compound, symmetry, case, method, remark, result
the reaction Ru(EtCp)(dmpd)(g) + 28 O3(g) → Ru(s) + 14 CO2(g) + 10 H2(g) + 28 O2(g), -, "dmpd: 2,4-dimethylpentadienyl", r²SCAN+rVV10//rev-vdW-DF2, "this method missed its lab check, putting depositions too far uphill", "reaction energy (electronic) -103.33 eV; free energy change of the reaction at 200 °C, 1 bar of each gas -119.52 eV; free energy change of the reaction at 300 °C, 1 bar of each gas -122.62 eV; free energy change of the reaction at 400 °C, 1 bar of each gas -125.69 eV"
La-doped monoclinic HfO2 (P21/c) with La on 6.25% of cation sites and charge-compensating vacancies on 1.56% of O sites, -, "clamped to the polar phase's (001) plane at -1% biaxial strain, in its own lowest orientation, one quasi-random Hf30La2O63 cell", DFT (PBEsol), not checked against measurements, "mean static k value at fixed strain 18.5; static κ normal to the film at fixed strain, long axis out-of-plane, 2-fold axis in-plane 16.0; mean optical dielectric constant 4.98; lowest eigenvalue of the clamped static dielectric tensor 15.7; intermediate principal value of the clamped static dielectric tensor 19.6; highest principal static relative permittivity at constant strain 20.3"
single Cu adatom on a 1-ML pseudomorphic Pd overlayer on Mo(110), -, -, transition-state theory on PBEsol with r²SCAN+rVV10's prefactor, not checked against measurements; the added element's arrangement is assumed, hopping rate per path in the easiest direction at 25 °C 6.4e+06 s⁻¹; hopping rate per path in the easiest direction at 100 °C 8.4e+07 s⁻¹; hopping rate per path in the easiest direction at 250 °C 1.6e+09 s⁻¹; hopping rate per path in the easiest direction at 400 °C 8e+09 s⁻¹
a free-standing (001) film of 4 cation layers cut from monoclinic (P21/c) Hf0.5Zr0.5O2, -, "Hf and Zr in alternate planes, in-plane lattice relaxed, with areas as cut, bare", one-shot HSE06 on r²SCAN+rVV10 orbitals and geometries, not checked against measurements, parent bulk phase energy with the monoclinic (P21/c) bulk set to zero 0.1 meV per cation
a-GeS2, -, "reaction S-S + HF → S-F + H-S of one molecule with one S-S bond, mean over 3 typical bonds", r²SCAN on r²SCAN+rVV10 geometries, the same calculation in r2SCAN+rVV10 missed its lab check on reaction energies; a learned potential made the glass; many such bonds gave no path, reaction energy relative to the gas-phase molecule and the pristine glass (negative = exothermic) 1.27 eV
bulk crystalline ruthenium acetylacetonate [Ru(acac)3], -, "molecular crystal, space group P21/c, 4 formula units per primitive cell, an ordered model of a disordered crystal", rev-vdW-DF2, "this method missed its lab check on differences between like compounds; melting and decomposition are ignored; this method overstates metal-organics' vapor pressures, on average over tenfold; the crystal's vibrations may need more k-points; this functional's sublimation energies depend on the pseudopotentials", log₁₀[p_vap(25 °C)/Pa] -5.5; log₁₀[p_vap(100 °C)/Pa] -0.6; log₁₀[p_vap(150 °C)/Pa] 1.7; log₁₀[p_vap(200 °C)/Pa] 3.5; sublimation point at 1 Torr 434 K
bare Cu(111) slab, -, "(dimethylamino)dimethyl(octyl)silane adsorbed, 1.48 nm² cell, gas at 10 Pa", transition-state theory on r²SCAN+rVV10, crowded by its periodic images, "common logarithm of the fraction of sites occupied by the intact molecule at equilibrium at 250 °C, disregarding reactions 0.0"
wurtzite BeO, P63mc, "interstitial H next to interstitial H, in its lowest form at each charge", DD-r²SCAN, the pair may not be bound; not checked against measurements, "Ω_rel for q = -2 with EF at the valence-band maximum 13.4 Å³; relaxation volume of the defect with charge -2, electron chemical potential at the CBM -2.9 Å³; change in formation energy per unit tensile biaxial strain in the (001) plane for charge state -2 with the Fermi level at the valence band maximum -407 meV/%; rate of change of formation energy with axial tensile strain, stress applied along [100] only, charge -2, electron chemical potential at the valence band maximum -153 meV/%"
gaseous Te(NH2)(NEtMe), -, name: amido(ethylmethylamido)tellurium, binary-encounter-Bethe (BEB) theory on Hartree-Fock orbitals with an ωB97M-V threshold, not checked against measurements, electron-impact total ionization cross section (TICS) at 8 eV 0.00403 Å²; electron-impact total ionization cross section (TICS) at 10 eV 0.735 Å²; electron-impact total ionization cross section (TICS) at 12 eV 1.69 Å²; electron-impact total ionization cross section (TICS) at 15 eV 3.56 Å²; electron-impact total ionization cross section (TICS) at 20 eV 7.25 Å²; electron-impact total ionization cross section (TICS) at 30 eV 12.6 Å²
clean (110) surface of RuAl, -, "surface Ru atom (bonded to 6 Al and 4 Ru, and to S of the adsorbate; 0.2 Å above the adsorbate-free surface's top heavy atom) beside intact adsorbed thiophene, coverage 1.00 per nm²", r²SCAN on r²SCAN+rVV10 geometries, "at best metastable, as a reacted form is lower", "ground-state partial charge on Ru from Bader analysis -1.45 e; Bader charge on Ru in the core-hole state, including the charge of the hole -1.34 e"
H interstitial near the m-HfO2(001)/a-SiO2 interface, -, "0.6 Å into the monoclinic HfO2 from interface 2, bonded to 1 O at charge +2, bonded to 1 Hf + 1 Si at charge -1", HISS, "one site in one model; a metastable level in HSE06; a lower state of another sort isn't counted; the H stays a proton, with its electrons on the stack's own atoms; its depth differs with its charge; the same calculation in HSE06 missed its lab check", ε(+1/0) − E_VBM (monoclinic HfO2) 5.79 eV; ε(0/-1) − E_VBM (monoclinic HfO2) 3.89 eV
Ni(PF3)3* → Ni(PF3)2* + PF3* on Si-terminated NiSi2(111), -, -, r²SCAN+rVV10//rev-vdW-DF2, this method puts whole depositions too far uphill, ΔEr (each adsorbed species calculated separately) 0.16 eV
"Si(100)-(2×1) with two H per dimer, one on each dimer atom", -, "reaction Si-H* + MoO2Br2 → Si-Br* + MoHO2Br, 1.18 nm² cell, gas at 10 Pa", transition-state theory on rev-vdW-DF2//r²SCAN+rVV10, this method missed its lab check on sticking probabilities; with estimated vibrations, log10 of the forward rate constant from the adsorbed state (s⁻¹) at 250 °C 3.0
gas-phase dissociation WMe3 → WMe2 + CH3, -, -, B2GP-PLYP-D3(BJ)//ωB97X-D3(BJ), not checked against measurements, ΔE_diss(0 K) 3.00 eV
C_i near the SiO2/4H-SiC(11-20) interface, -, "0.9 Å into the amorphous SiO2 from interface 1, bonded to 1 C + 2 Si at charge +2, bonded to 1 C + 2 Si at charge -2", HISS, one site in one model; includes a wider rearrangement of the stack; the defect moves or rebonds away from this site; not converged with the cell's size; the same calculation in HSE06 missed its lab check, -1/-2 trap level above the valence band edge of 4H-SiC 3.42 eV
amorphous InGaZnO4 with 6.9 OH per nm², -, "C atom (in C5H8InO3; bonded to O and 2 C; one of 2 alike) of the adsorbed product of the step O-In(acac)2* + H2O → O-In(OH)(acac)* + Hacac (earlier: In(acac)3 binds at O-H and loses acac as Hacac), coverage 0.86 per nm²", r²SCAN on r²SCAN+rVV10 geometries, "one small patch, and a learned potential made the glass; the surface is metastable, as it has a lower form; the product may have lower forms", "ground-state partial charge on C from Bader analysis 0.71 e; Bader charge on C in the core-hole state, including the charge of the hole -0.39 e; Bader electrons gained by the adsorbate upon core-hole creation (overestimates the charge transfer) 0.16"
gas-phase reaction Mo(CH2CHCH2)4 → Mo(CH2CHCH2)2 + CH2CHCH2CH2CHCH2, -, -, r²SCAN-D4//PBE0-D3(BJ), not checked against measurements; a ground state's spin is unsure, ΔH_298K of reaction 215.8 kJ mol⁻¹
surface reaction Mo(NH3)(CO)(ads) → Mo(CO)(ads) + NH3(ads) on Mo/N-terminated β-Mo2N(001), -, -, rev-vdW-DF2, this method missed its lab check, energy barrier for the surface reaction from the adsorbed initial state 1.03 eV
unimolecular decomposition of ZrFCl2(g) to ZrFCl(g) and Cl(g), -, -, B2GP-PLYP-D3(BJ)//ωB97X-D3(BJ), not checked against measurements, ΔE_diss(0 K) 5.37 eV
a-Si3N4 with 4.3 NH2/nm² and 4.3 NH/nm², -, "reaction [CHO2]* + MoCl5 → Cl* + [CHO2]MoCl4 at a full inhibitor layer of HCOOH (bound by HCOOH + NH2* → CHO2* + NH3; 4.3 per nm²), less one molecule per cell,, 1.16 nm² cell", HSE06-D3(BJ)//r²SCAN+rVV10, not checked against measurements; its edge-sharing tetrahedra may be unusually reactive; one patch of a glass that a learned potential made; the slab has a lower form, energy of the adsorbed products relative to the separated reactants -0.28 eV
"Si2H6 adsorbed on 4H-SiC(0001), with one H on each top Si atom", -, "coverage 1.02 per nm², intact", ωB97M-V//r²SCAN+rVV10, not checked against measurements, "energy of adsorption, negative when adsorption is favorable -0.27 eV"
an O vacancy with 2 La in place of Hf and Zr beside it near the interface of orthorhombic Hf0.5Zr0.5O2(100) on amorphous SiO2, -, 0.3 Å into the orthorhombic Hf0.5Zr0.5O2 from interface 1, TASK, one site in one model; shallow levels aren't counted, preferred charge state with EF at the top of the valence band of orthorhombic Hf0.5Zr0.5O2 0.00 e; stable charge state with the Fermi level at the CBM of orthorhombic Hf0.5Zr0.5O2 -2 e
Ir(111) (clean surface), -, "O atom (bonded to C and Si, and to Ir of the surface) of intact adsorbed SiMe3(OMe), coverage 0.98 per nm²", RPBE ΔSCF on r²SCAN+rVV10 geometries, not checked against measurements, "core-level O 1s binding-energy shift (relative to O bonded to C and Si in gaseous SiMe3(OMe), after adding the adsorbate-free surface's work function) -0.27 eV"
gas-phase ion-pair formation e⁻ + ZnMe(OSiMe3) → ZnMe⁺ + OSiMe3⁻ + e⁻, -, -, B2GP-PLYP-D3(BJ)//ωB97X-D3(BJ), not checked against measurements, thermochemical threshold at 0 K 8.97 eV